Calculated properties

We ran MACE-MPA-0 (machine-learned potential) on KLiTlAs in No. 160 and found that its formation energy is -0.4 eV/atom. We ran vdW-DF2 on RhTi$_7$ in No. 225 (remark: doubtful: it includes the strain energy of another functional's geometry) and found that its formation energy is -0.1 eV/atom. When Ti$_3$AlTe$_6$ in No. 148 is calculated with DFT (PBEsol), the formation energy is -0.6 eV/atom. When CdSnSeTe in No. 38 is calculated with r2SCAN+rVV10, the formation energy is -0.3 eV/atom. We ran r2SCAN meta-GGA on Cd$_5$ZnSe$_5$Te in No. 25 and found that its formation energy is -0.7 eV/atom. When AgGaSe$_2$ in No. 115 is calculated with HSE06 hybrid DFT (remark: doubtful: it includes the strain energy of another functional's geometry), the formation energy is -0.6 eV/atom. As measured, AgGaSe2 (I-42d) has a formation enthalpy of -239.4 kJ/mol (298 K, EMF). When ZnSiAs$_2$ in No. 33 is calculated with PET-OMAD-S (machine-learned potential), the formation energy is -0.2 eV/atom. Measurements on ZnSiAs2 (I-42d) find a formation enthalpy of -92.9 kJ/mol, or -0.241 eV/atom. We ran r2SCAN meta-GGA on Al$_3$B$_5$P$_5$As$_3$ in No. 156 and found that its formation energy is -0.2 eV/atom. When LaAu in No. 166 is calculated with HSE06 hybrid DFT (remark: doubtful: it includes the strain energy of another functional's geometry), the formation energy is -0.7 eV/atom. We ran BLYP+D3(BJ) on CdSiO3 in R-3c and found that its formation energy is -2.1 eV/atom. Measurements on CdSiO3 (monoclinic, P21/c) find a formation enthalpy of -1189 kJ/mol (298 K). We ran PET-OMAD-S (machine-learned potential) on In5Ga3As5Sb3 in R3m and found that its formation energy is -0.1 eV/atom. We ran r2SCAN+D3(BJ) on Cs$_3$AgGe$_4$ in No. 59 (remark: doubtful: it includes the strain energy of another functional's geometry) and found that its formation energy is -0.3 eV/atom. We ran SCAN on Pb$_2$HgSSe$_2$ in No. 36 (remark: doubtful: it includes the strain energy of another functional's geometry) and found that its formation energy is -0.4 eV/atom. When Pt$_2$NiAl$_3$ in No. 160 is calculated with optB86b-vdW (remark: doubtful: it includes the strain energy of another functional's geometry), the formation energy is -0.7 eV/atom. We ran DFT (PBEsol) on Cs$_2$GeCl$_3$Br in No. 107 and found that its formation energy is -1.5 eV/atom. We ran HSE06 hybrid DFT on TlNbF$_8$ in No. 38 and found that its formation energy is -2.6 eV/atom. We ran MACE-MPA-0 (machine-learned potential) on LiSmS$_2$ in No. 227 and found that its formation energy is -1.8 eV/atom. When Mg$_2$Cd$_4$Se$_4$TeS in No. 8 is calculated with PET-OMat-S (machine-learned potential), the formation energy is -0.8 eV/atom. When PbCd$_2$SeTe$_2$ in No. 156 is calculated with DFT-LDA (remark: doubtful: it includes the strain energy of another functional's geometry), the formation energy is -0.3 eV/atom. When TiTa$_3$C$_4$ in No. 12 is calculated with MACE-MPA-0 (machine-learned potential), the formation energy is -0.7 eV/atom. When In$_7$P$_4$As$_3$ in No. 160 (ordered R3m structure with 43% unlike-atom pairs) is calculated with r2SCAN meta-GGA, the formation energy is -0.4 eV/atom. When SrPbMgH$_6$ in No. 156 is calculated with r2SCAN meta-GGA, the formation energy is -0.1 eV/atom. We ran DFT (PBEsol) on Fe$_3$Ni$_2$ in No. 164 and found that its formation energy is 0.3 eV/atom. We ran OFR2 on NiTlS in C2/m (remark: doubtful: it includes the strain energy of another functional's geometry) and found that its formation energy is -0.3 eV/atom.